Computed values

Compound	Case	Method	Remark	Result
bare Al(111) slab	C atom (in C12H10Co2O6; bonded to 2 C and 2 Co) of reacted dicobalt hexacarbonyl tert-butylacetylene (rearranged), coverage 0.91 per nm²	r²SCAN+rVV10	other products may be lower	shortest C-C bond distance 1.32 Å; longest C–C bond length 1.50 Å; C–Co bond length 1.99 Å; Δz above the uppermost heavy atom of the adsorbate-free surface 4.9 Å
bare α-Al2O3(0001)	C atom (in C11H10Co2O5; bonded to 2 C and 2 Co) of the adsorbed product of the step CCTBA → CO* + C11H10Co2O5* (CCTBA dissociates at its Co-C bond), coverage 0.73 per nm²	r²SCAN+rVV10	the product may have lower forms	shortest C-C bond distance 1.33 Å; longest C–C bond length 1.51 Å; shortest C–Co bond length 1.94 Å; longest C–Co bond length 2.06 Å; Δz above the uppermost heavy atom of the adsorbate-free surface 3.5 Å